First-principles data

CaSb4 in P21/c / r²SCAN / Debye temperature from elastic wave velocities: 162.7 K
Rh3ReAs4 in Pm / r²SCAN / Debye temperature from elastic wave velocities: 339.5 K